NiAs-type PtSn [#194] | MS-PBEl | DOS within ~0.2 eV of EF 0.349 states/eV per atom | average Fermi velocity 10.11 10⁵ m/s
Pt3Ni [P4/mmm] | PBEsol+SOC | DOS within ~0.2 eV of EF 1.545 states/eV per atom | maximum atom-resolved spin moment 0.587 μB | magnitude of the largest atomic orbital magnetic moment 0.043 μB
Ti2Cu3Ga [#65] | PBEsol+SOC | DOS within ~0.2 eV of EF 1.012 states/eV per atom | maximum atom-resolved spin moment 0.586 μB | magnitude of the largest atomic orbital magnetic moment 0.003 μB
Nb4InGaC2 [#187], (0001) biaxial strain, ε = -1.6% | TM | DOS within ~0.2 eV of EF 0.431 states/eV per atom
Ta2Co [#140], +1.6% strain along [001], no Poisson relaxation | r²SCAN (remark: doubtful: the average over energy may be far from the value at the Fermi level itself, and can even change the other way) | DOS within ~0.2 eV of EF 0.873 states/eV per atom
TlRhCrO6 [#149] | BLYP (remark: doubtful) | DOS within ~0.2 eV of EF 0.495 states/eV per atom | maximum atom-resolved spin moment 1.335 μB
La4CoAg2 [C2/m], at 6 GPa | WC | DOS within ~0.2 eV of EF 0.916 states/eV per atom
Pt3GeS4 [#25], constrained to the Ni3GeS4 lattice | r²SCAN | DOS within ~0.2 eV of EF 0.428 states/eV per atom
MnCoSb3 [#65] | rev-vdW-DF2 | DOS within ~0.2 eV of EF 0.663 states/eV per atom | spin polarization near EF -35.32 % | maximum atom-resolved spin moment 3.332 μB
AgBi [#194] | PBEsol (remark: doubtful) | DOS within ~0.2 eV of EF 0.392 states/eV per atom
Sc5Pt4Zn [#123] | PBEsol | DOS within ~0.2 eV of EF 0.593 states/eV per atom
molybdenum mononitride (MoN) [#194] | WC | DOS within ~0.2 eV of EF 0.390 states/eV per atom
CoNi2Ga3 [#123] | OFR2 | DOS within ~0.2 eV of EF 0.517 states/eV per atom
LaNiAs2 [#129], (001) biaxial strain, ε = -1% | r2SCAN+SOC | DOS within ~0.2 eV of EF 0.727 states/eV per atom
Ag5Au2 [#12], (100) biaxial strain, ε = +1% | WC | DOS within ~0.2 eV of EF 0.268 states/eV per atom
Mg2Au2Ga [P4/mbm] | LDA | DOS within ~0.2 eV of EF 0.307 states/eV per atom | ΔE (vs. Immm phase) 2.57 meV atom⁻¹